Computed values

At the r2SCAN meta-GGA level, MoNi4Pd (space group F-43m) shows an absorption of a small sphere in water (400 to 700 nm) of 10 μm²/μm³ and an absorption of a small sphere in water (700 to 1350 nm) of 2.4 μm²/μm³.
According to r²SCAN+rVV10, Sn2TaSe6 (space group C2/m) has an absorption of a small sphere in water (400 to 700 nm) of 14 μm²/μm³ and an absorption of a small sphere in water (700 to 1350 nm) of 4.3 μm²/μm³.
At the r2SCAN meta-GGA level, Ti5C4N (space group Immm) shows an absorption of a small sphere in water (400 to 700 nm) of 10 μm²/μm³ and an absorption of a small sphere in water (700 to 1350 nm) of 7.9 μm²/μm³.
According to r2SCAN meta-GGA, Co3MnN4 (space group I-42m) has an absorption of a small sphere in water (400 to 700 nm) of 16 μm²/μm³ and an absorption of a small sphere in water (700 to 1350 nm) of 4.5 μm²/μm³.
At the r2SCAN meta-GGA level, Mg2CuZn (space group Cmcm) shows an absorption of a small sphere in water (400 to 700 nm) of 9.7 μm²/μm³ and an absorption of a small sphere in water (700 to 1350 nm) of 1.7 μm²/μm³.
According to r2SCAN meta-GGA, Mg6AlO8 (space group Fm-3m) has an absorption of a small sphere in water (400 to 700 nm) of 3.1 μm²/μm³ and an absorption of a small sphere in water (700 to 1350 nm) of 26 μm²/μm³.
According to r2SCAN meta-GGA, Pd2Pt8Ge (space group C2/m) has an absorption of a small sphere in water (400 to 700 nm) of 13 μm²/μm³ and an absorption of a small sphere in water (700 to 1350 nm) of 2.6 μm²/μm³.
At the r2SCAN meta-GGA level, Ca2IrPd3Ga4 (space group P-4m2) shows an absorption of a small sphere in water (400 to 700 nm) of 26 μm²/μm³ and an absorption of a small sphere in water (700 to 1350 nm) of 4.5 μm²/μm³.
At the r2SCAN meta-GGA level, CaNi4Ga2 (space group P42/mnm) shows an absorption of a small sphere in water (400 to 700 nm) of 20 μm²/μm³ and an absorption of a small sphere in water (700 to 1350 nm) of 4.6 μm²/μm³.
At the r2SCAN meta-GGA level, YAgGa (space group P-6m2) shows an absorption of a small sphere in water (400 to 700 nm) of 21 μm²/μm³ and an absorption of a small sphere in water (700 to 1350 nm) of 5.6 μm²/μm³.
According to r2SCAN meta-GGA, Sc3Ru2RhSn3 (space group P-62m) has an absorption of a small sphere in water (400 to 700 nm) of 11 μm²/μm³ and an absorption of a small sphere in water (700 to 1350 nm) of 7.0 μm²/μm³.
According to r2SCAN meta-GGA, Au5Zn2Al2 (space group C2/m) has an absorption of a small sphere in water (400 to 700 nm) of 12 μm²/μm³ and an absorption of a small sphere in water (700 to 1350 nm) of 2.4 μm²/μm³.